Calculated properties

K₂InCrBr₆ (P2₁/c, monoclinic)
functional: r2SCAN+U+rVV10
electric field gradient Vzz at K: -0.79 ×10²¹ V/m²
η of the EFG at K: 0.31
magnitude of the K quadrupole coupling constant: 1.15 MHz
maximum potassium nuclear quadrupole resonance (NQR) frequency: 0.585 MHz
electric field gradient Vzz at In: 1.34 ×10²¹ V/m²
η of the EFG at In: 0.30

C₂₀H₁₂ClNO₄S (P-1, triclinic)
functional: r2SCAN+rVV10
electric field gradient Vzz at N: -6.53 ×10²¹ V/m²
η of the EFG at N: 0.18
magnitude of the N quadrupole coupling constant: 3.23 MHz
maximum nitrogen nuclear quadrupole resonance (NQR) frequency: 2.57 MHz
electric field gradient Vzz at S: -19.5 ×10²¹ V/m²
η of the EFG at S: 0.95

Cs₂NpBr₆ (Fm-3m, cubic)
functional: r2SCAN+U
electric field gradient Vzz at Cs: 0.00 ×10²¹ V/m²
electric field gradient Vzz at Br: 7.96 ×10²¹ V/m²
η of the EFG at Br: 0.00
magnitude of the Br quadrupole coupling constant: 59.4 MHz
maximum bromine nuclear quadrupole resonance (NQR) frequency: 29.7 MHz

Ca₂IrAu₃Ga₄ (P-4m2, tetragonal)
functional: r²SCAN
electric field gradient Vzz at Ca: 0.85 ×10²¹ V/m²
η of the EFG at Ca: 0.57
magnitude of the Ca quadrupole coupling constant: 0.836 MHz
maximum calcium nuclear quadrupole resonance (NQR) frequency: 0.173 MHz

Ac₆MnGe₂S₁₄ (P3, trigonal)
functional: r2SCAN+rVV10
electric field gradient Vzz at Mn: 0.26 ×10²¹ V/m²
η of the EFG at Mn: 0.00
magnitude of the Mn quadrupole coupling constant: 2.09 MHz
maximum manganese nuclear quadrupole resonance (NQR) frequency: 0.626 MHz

YScMg4Zn2 (P-4m2)
functional: r²SCAN
electric field gradient Vzz at Zn: 0.04 ×10²¹ V/m²
η of the EFG at Zn: 0.65
magnitude of the Zn quadrupole coupling constant: 0.122 MHz
maximum zinc nuclear quadrupole resonance (NQR) frequency: 0.034 MHz

AgCoF₄ (P-1, triclinic)
functional: r2SCAN+U
electric field gradient Vzz at Ag: -6.26 ×10²¹ V/m²
η of the EFG at Ag: 0.65
electric field gradient Vzz at Co: 9.90 ×10²¹ V/m²
η of the EFG at Co: 0.49
magnitude of the Co quadrupole coupling constant: 101 MHz
maximum cobalt nuclear quadrupole resonance (NQR) frequency: 21.0 MHz

MgNi₄O₈ (R-3m, rhombohedral)
functional: r2SCAN+U
electric field gradient Vzz at Mg: -1.43 ×10²¹ V/m²
η of the EFG at Mg: 0.00
magnitude of the Mg quadrupole coupling constant: 6.86 MHz
maximum magnesium nuclear quadrupole resonance (NQR) frequency: 2.06 MHz

kyawthuite (bismuth antimonate) (C2/c, monoclinic)
functional: r²SCAN
electric field gradient Vzz at Bi: 14.4 ×10²¹ V/m²
η of the EFG at Bi: 0.46
magnitude of the Bi quadrupole coupling constant: 147 MHz
maximum bismuth nuclear quadrupole resonance (NQR) frequency: 24.0 MHz
electric field gradient Vzz at Sb: -7.84 ×10²¹ V/m²
η of the EFG at Sb: 0.65

Ca₂ScGaO (P4/mmm, tetragonal)
functional: r²SCAN
electric field gradient Vzz at O: 2.46 ×10²¹ V/m²
η of the EFG at O: 0.00
magnitude of the O quadrupole coupling constant: 1.52 MHz
maximum oxygen nuclear quadrupole resonance (NQR) frequency: 0.457 MHz

Nb₂WSe₂S₄ (Cm, monoclinic)
functional: r2SCAN+rVV10
electric field gradient Vzz at Se: -9.28 ×10²¹ V/m²
η of the EFG at Se: 0.68

Rb2CuCoCl6 (C2/m)
functional: r2SCAN+U
electric field gradient Vzz at Rb: 0.53 ×10²¹ V/m²
η of the EFG at Rb: 0.03
magnitude of the Rb quadrupole coupling constant: 1.70 MHz
maximum rubidium nuclear quadrupole resonance (NQR) frequency: 0.851 MHz
electric field gradient Vzz at Cu: -11.8 ×10²¹ V/m²
η of the EFG at Cu: 0.00

ScZrPdAu (Pmm2, orthorhombic)
functional: r²SCAN
electric field gradient Vzz at Sc: -0.26 ×10²¹ V/m²
η of the EFG at Sc: 0.74
magnitude of the Sc quadrupole coupling constant: 1.38 MHz
maximum scandium nuclear quadrupole resonance (NQR) frequency: 0.278 MHz
electric field gradient Vzz at Zr: -1.10 ×10²¹ V/m²
η of the EFG at Zr: 0.73

EuGe2 (Cmmm)
functional: r²SCAN
electric field gradient Vzz at Eu: -4.81 ×10²¹ V/m²
η of the EFG at Eu: 0.75
magnitude of the Eu quadrupole coupling constant: 105 MHz
maximum europium nuclear quadrupole resonance (NQR) frequency: 29.0 MHz
electric field gradient Vzz at Ge: -8.23 ×10²¹ V/m²
η of the EFG at Ge: 0.67

Tl₂V₃Br₈ (C2/m, monoclinic)
functional: r2SCAN+U+rVV10
electric field gradient Vzz at Tl: -11.0 ×10²¹ V/m²
η of the EFG at Tl: 0.03

La₂Zn₁₇ (R-3m, rhombohedral)
functional: r²SCAN
electric field gradient Vzz at La: -1.94 ×10²¹ V/m²
η of the EFG at La: 0.00
magnitude of the La quadrupole coupling constant: 9.68 MHz
maximum lanthanum nuclear quadrupole resonance (NQR) frequency: 2.07 MHz

Tl3RhO6 (R-3)
functional: r²SCAN
electric field gradient Vzz at Tl: -14.7 ×10²¹ V/m²
η of the EFG at Tl: 0.54

Y₃Se₂ (P-3m1, trigonal)
functional: r2SCAN+rVV10
electric field gradient Vzz at Se: 2.48 ×10²¹ V/m²
η of the EFG at Se: 0.00

Y₂Pd₄GaGe₃ (P-4m2, tetragonal)
functional: r²SCAN
electric field gradient Vzz at Y: 2.56 ×10²¹ V/m²
η of the EFG at Y: 0.64
electric field gradient Vzz at Ga: -5.18 ×10²¹ V/m²
η of the EFG at Ga: 0.00
magnitude of the Ga quadrupole coupling constant: 21.4 MHz
maximum gallium nuclear quadrupole resonance (NQR) frequency: 10.7 MHz

LaPd₄In₃ (R-3m, rhombohedral)
functional: r²SCAN
electric field gradient Vzz at La: -5.16 ×10²¹ V/m²
η of the EFG at La: 0.00
magnitude of the La quadrupole coupling constant: 25.7 MHz
maximum lanthanum nuclear quadrupole resonance (NQR) frequency: 5.51 MHz

LaCrMoO6 (P-31c)
functional: r2SCAN+U
electric field gradient Vzz at La: -5.66 ×10²¹ V/m²
η of the EFG at La: 0.00
magnitude of the La quadrupole coupling constant: 28.2 MHz
maximum lanthanum nuclear quadrupole resonance (NQR) frequency: 6.04 MHz
electric field gradient Vzz at Cr: -0.028 ×10²¹ V/m²
η of the EFG at Cr: 0.00

NbIBrCl₂ (Immm, orthorhombic)
functional: r2SCAN+rVV10
electric field gradient Vzz at Cl: 4.18 ×10²¹ V/m²
η of the EFG at Cl: 0.22
magnitude of the Cl quadrupole coupling constant: 8.25 MHz
maximum chlorine nuclear quadrupole resonance (NQR) frequency: 4.16 MHz

Ru₂TaAl (P4/mmm, tetragonal)
functional: r²SCAN
electric field gradient Vzz at Ru: -3.43 ×10²¹ V/m²
η of the EFG at Ru: 0.03
magnitude of the Ru quadrupole coupling constant: 38.1 MHz
maximum ruthenium nuclear quadrupole resonance (NQR) frequency: 11.4 MHz
electric field gradient Vzz at Ta: -5.03 ×10²¹ V/m²
η of the EFG at Ta: 0.00

MgZr₄Pd₅ (P4/mmm, tetragonal)
functional: r²SCAN
electric field gradient Vzz at Mg: -0.13 ×10²¹ V/m²
η of the EFG at Mg: 0.00
magnitude of the Mg quadrupole coupling constant: 0.616 MHz
maximum magnesium nuclear quadrupole resonance (NQR) frequency: 0.185 MHz